Calculated properties

amorphous In-Ga-Zn oxide (In:Ga:Zn = 1:4:1), O atom (neighbours Ga at 1.89 Å (which has 4 O), Ga at 1.90 Å (5 O), In at 2.18 Å (6 O)), defect-free, quenched sample 1, 1 eV broadening, energy scale calibrated to ZnO's measured peak by r2SCAN with a full core hole (remark: such values missed their lab check; a learned potential made the glass) => oxygen K-edge photoabsorption onset (defined by σ reaching 0.25 Mb) 532.88 eV, O K-edge XAS intensity-weighted average energy (IWAE, 528–548 eV) 538.55 eV, O K-edge XAS peak position (1st of 2 peaks) 534.7 eV, energy of the 2nd of 2 maxima in the oxygen K-edge X-ray absorption spectrum 539.1 eV
amorphous indium-zinc oxide (1:2 In:Zn), O atom (neighbours Zn at 1.88 Å (which has 4 O), In at 2.10 Å (5 O), In at 2.13 Å (5 O)), quenched sample no. 4, free of defects, convolved with a 1 eV broadening function, energies calibrated on the observed peak of ZnO by r2SCAN with a full core hole (remark: such values missed their lab check; a learned potential made the glass) => oxygen K-edge photoabsorption onset (defined by σ reaching 0.25 Mb) 531.62 eV, O K-edge XAS intensity-weighted average energy (IWAE, 528–548 eV) 538.20 eV, O K-edge XAS peak position (1st of 2 peaks) 533.3 eV, energy of the 2nd of 2 maxima in the oxygen K-edge X-ray absorption spectrum 539.0 eV
amorphous phase of In-Ga-Zn-O with 3:2:1 cation stoichiometry, hydroxyl's O at interstitial H (charge +1) by LAK with a full core hole on r2SCAN geometries (remark: such values missed their lab check; a learned potential made the glass; some sites include a lasting rearrangement of the glass) => O K-edge XAS onset energy averaged over 32 sites (at a cross section of 0.25 Mb, broadened by 1 eV, aligned to the experimental ZnO peak) 533.51 eV, minimum O K-edge absorption onset over 32 sites (cross-section threshold 0.25 Mb, 1 eV broadening, calibrated to the measured ZnO peak) 532.50 eV, 32-site maximum of the O K-shell photoabsorption threshold Eth (0.25 Mb crossing, 1 eV smearing, calibrated to the experimental ZnO peak position) 534.24 eV, 1σ scatter of the O K-edge XAS onset over 32 sites 0.35 eV, photon energy at which the O K-edge cross-section first reaches 0.25 Mb, averaged over the 3 sites bonded to 1 Ga and 1 Zn (1 eV broadening, calibrated to the measured ZnO peak) 533.65 eV, mean O K-edge absorption onset over the 4 sites bonded to 2 In (cross-section threshold 0.25 Mb, 1 eV broadening, calibrated to the measured ZnO peak) 533.20 eV
low-density a-InGaZnO4 model with ρ = 5.53 g·cm⁻³, O atom (of a hydroxyl; neighbours Zn at 1.96 Å (which has 5 O), Ga at 2.10 Å (5 O), Zn at 2.40 Å (5 O); H at 0.973 Å; 0.97 Å from the defect) at interstitial H (charge +1; as a hydroxyl; nearest metals Zn at 2.4 Å, Ga at 2.7 Å, Zn at 2.8 Å, Ga at 2.8 Å and Zn at 2.9 Å), 1 eV broadening, energies calibrated against the measured ZnO peak by r2SCAN with a full core hole (remark: such values missed their lab check; a learned potential made the glass) => oxygen K-edge photoabsorption onset (defined by σ reaching 0.25 Mb) 533.34 eV, O K-edge XAS intensity-weighted average energy (IWAE, 528–548 eV) 539.30 eV, O K-edge XAS peak position (1st of 3 peaks) 535.4 eV, energy of the 2nd of 3 maxima in the oxygen K-edge X-ray absorption spectrum 539.5 eV, O K-edge XANES peak position (peak 3 of 3) 542.5 eV
amorphous phase of In-Ga-Zn-O with 1:1:2 cation stoichiometry, O atom (neighbours Ga at 1.86 Å (which has 4 O), Zn at 2.07 Å (4 O), Zn at 2.19 Å (4 O), In at 2.20 Å (5 O); 2.89 Å from the defect) at an O vacancy (charge 0; the missing O was bonded to 1 In, 1 Ga and 2 Zn; nearest metals Zn at 1.8 Å, In at 1.9 Å, Zn at 1.9 Å, Ga at 2.5 Å and Zn at 3.4 Å), 1 eV broadening, energies calibrated against the measured ZnO peak by r2SCAN with a full core hole (remark: such values missed their lab check; a learned potential made the glass) => oxygen K-edge photoabsorption onset (defined by σ reaching 0.25 Mb) 532.33 eV, O K-edge XAS intensity-weighted average energy (IWAE, 528–548 eV) 537.92 eV, O K-edge XAS peak position (1st of 2 peaks) 533.8 eV, energy of the 2nd of 2 maxima in the oxygen K-edge X-ray absorption spectrum 535.6 eV
amorphous phase of In-Ga-Zn-O with 2:2:1 cation stoichiometry, O atom (of a hydroxyl; neighbours Ga at 1.93 Å (which has 4 O), Zn at 2.05 Å (4 O), In at 2.24 Å (6 O); H at 0.980 Å; 0.98 Å from the defect) at interstitial H (charge +1; as a hydroxyl; nearest metals Ga at 2.4 Å, Zn at 2.6 Å, In at 2.7 Å, Ga at 2.8 Å and In at 2.9 Å), 1 eV broadening, energies calibrated against the measured ZnO peak by r2SCAN with half a core hole (remark: such values missed their lab check; a learned potential made the glass) => oxygen K-edge photoabsorption onset (defined by σ reaching 0.25 Mb) 534.51 eV, O K-edge XAS intensity-weighted average energy (IWAE, 528–548 eV) 540.28 eV, E_peak of the O K-edge absorption (single peak) 539.4 eV
a-Ga2O3, O atom (neighbours Ga at 1.77 Å (which has 4 O), Ga at 1.78 Å (4 O); 1.89 Å from the defect) at an O vacancy (charge +2; the missing O was bonded to 3 Ga; nearest metals Ga at 2.4 Å, Ga at 2.7 Å, Ga at 2.8 Å, Ga at 3.0 Å and Ga at 3.0 Å), 1 eV broadening, energies calibrated against the measured ZnO peak by LAK with a full core hole on r2SCAN geometries (remark: such values missed their lab check; a learned potential made the glass) => oxygen K-edge photoabsorption onset (defined by σ reaching 0.25 Mb) 531.31 eV, O K-edge XAS intensity-weighted average energy (IWAE, 528–548 eV) 538.65 eV, O K-edge XAS peak position (1st of 4 peaks) 535.7 eV, energy of the 2nd of 4 maxima in the oxygen K-edge X-ray absorption spectrum 538.0 eV, O K-edge XANES peak position (peak 3 of 4) 541.2 eV, E_peak (O K-edge XAS, peak 4 of 4) 545.5 eV
amorphous gallium-zinc oxide (1:5 Ga:Zn), O atom (neighbours Ga at 1.85 Å (which has 4 O), Zn at 1.97 Å (4 O), Zn at 2.01 Å (4 O), Zn at 2.03 Å (3 O); 3.35 Å from the defect) at an O vacancy (charge 0; the missing O was bonded to 4 Zn; nearest metals Zn at 1.5 Å, Zn at 1.7 Å, Zn at 2.4 Å, Zn at 2.9 Å and Zn at 3.0 Å), 1 eV broadening, energies calibrated against the measured ZnO peak by r2SCAN with a full core hole (remark: such values missed their lab check; a learned potential made the glass; includes a lasting rearrangement of the glass) => oxygen K-edge photoabsorption onset (defined by σ reaching 0.25 Mb) 532.68 eV, O K-edge XAS intensity-weighted average energy (IWAE, 528–548 eV) 538.63 eV, O K-edge XAS peak position (1st of 2 peaks) 536.3 eV, energy of the 2nd of 2 maxima in the oxygen K-edge X-ray absorption spectrum 538.2 eV
amorphous phase of In-Ga-Zn-O with 1:2:1 cation stoichiometry, O atom (neighbours Ga at 1.84 Å (which has 4 O), Zn at 2.01 Å (4 O), In at 2.11 Å (6 O), In at 2.59 Å (7 O)), quenched sample no. 7, free of defects, convolved with a 1 eV broadening function, energies calibrated on the observed peak of ZnO by r2SCAN with half a core hole (remark: such values missed their lab check; a learned potential made the glass) => oxygen K-edge photoabsorption onset (defined by σ reaching 0.25 Mb) 532.39 eV, O K-edge XAS intensity-weighted average energy (IWAE, 528–548 eV) 538.77 eV, O K-edge XAS peak position (1st of 2 peaks) 534.5 eV, energy of the 2nd of 2 maxima in the oxygen K-edge X-ray absorption spectrum 537.8 eV